{"formula": "amorphous InGaZnO4 of low density (5.53 g/cm³)", "case": "O atom (bonded to 1 In, 1 Ga and 1 Zn; 3.08 Å from the defect) at interstitial H (charge +1; as a hydroxyl; nearest metals Ga at 2.4 Å, In at 2.7 Å, Ga at 2.8 Å, Zn at 2.9 Å and Ga at 2.9 Å)", "xc": "LAK on r²SCAN geometries", "remark": "such values missed their lab check; a learned potential made the glass", "quadrupole coupling C_Q of ¹⁷O [MHz]": 4.71}
{"formula": "amorphous oxide with a metal composition of In:Ga:Zn = 3:1:2", "case": "O atom (bonded to 4 In; 3.40 Å from the defect) at an O vacancy (charge 0; the missing O was bonded to 3 In; nearest metals In at 1.8 Å, In at 1.8 Å, In at 2.1 Å, Ga at 3.6 Å and Zn at 3.7 Å)", "xc": "LAK on r²SCAN geometries", "remark": "such values missed their lab check; a learned potential made the glass", "quadrupole coupling C_Q of ¹⁷O [MHz]": 3.21}
{"formula": "amorphous In-Ga-Zn oxide (In:Ga:Zn = 5:1:6)", "case": "O atom (bonded to 1 In, 1 Ga and 1 Zn; 3.85 Å from the defect) at an O vacancy holding two H (charge 0; as two H on metals; the missing O was bonded to 2 In and 1 Ga; nearest metals Ga at 1.8 Å, In at 2.1 Å, Zn at 3.0 Å, In at 3.2 Å and Zn at 3.4 Å)", "xc": "r²SCAN", "remark": "such values missed their lab check; a learned potential made the glass; includes a lasting rearrangement of the glass", "quadrupole coupling C_Q of ¹⁷O [MHz]": -4.69, "field-gradient asymmetry η": 0.77}
{"formula": "amorphous oxide with a metal composition of In:Ga:Zn = 2:1:1", "case": "O atom (bonded to 1 In and 3 Zn; 3.09 Å from the defect) at an O vacancy holding one H (charge +1; as H on metal; the missing O was bonded to 3 In and 1 Zn; nearest metals Zn at 1.9 Å, In at 2.2 Å, In at 2.4 Å, In at 2.6 Å and In at 3.5 Å)", "xc": "LAK on r²SCAN geometries", "remark": "such values missed their lab check; a learned potential made the glass", "quadrupole coupling C_Q of ¹⁷O [MHz]": -2.97}
{"formula": "amorphous In-Ga oxide (In:Ga = 1:1)", "case": "O atom (bonded to 2 In and 2 Ga at 1.94 to 2.25 Å), defect-free, quenched sample 2", "xc": "HSE06 on r²SCAN geometries", "remark": "such values missed their lab check; a learned potential made the glass", "quadrupole coupling C_Q of ¹⁷O [MHz]": 2.29}
{"formula": "amorphous In-Ga oxide (In:Ga = 3:1)", "case": "O atom (bonded to 3 In and 1 Ga; 2.85 Å from the defect) at an O vacancy holding two H (charge 0; as two H on metals; the missing O was bonded to 1 In and 2 Ga; nearest metals Ga at 1.9 Å, Ga at 2.0 Å, In at 2.3 Å, In at 3.2 Å and Ga at 3.2 Å)", "xc": "HSE06 on r²SCAN geometries", "remark": "such values missed their lab check; a learned potential made the glass", "quadrupole coupling C_Q of ¹⁷O [MHz]": -1.53}
{"formula": "amorphous oxide with a metal composition of In:Ga:Zn = 4:2:3", "case": "O atom (bonded to 1 In, 1 Ga and 1 Zn at 1.82 to 2.03 Å), quenched, defect-free, sample ID 4", "xc": "HSE06 on r²SCAN geometries", "remark": "such values missed their lab check; a learned potential made the glass", "quadrupole coupling C_Q of ¹⁷O [MHz]": 4.63}